DFT results

Crystal & Symmetry & Case & Functional & E$_b$ of one added Ni atom [eV] & Volume change on inserting one Ni atom [Å^3] & Δμ$_{tot}$ of the cell upon incorporation of a single Ni atom [Bohr magnetons] \\
\hline
Ti$_2$WPd & P4/mmm & interstitial Ni atom & r2SCAN & -2.58 & 15.9 & 0.00 \\
Hf$_2$Al$_4$C$_5$ & R-3m & interstitial Ni atom & PBEsol & -1.01 & 6.4 & 0.00 \\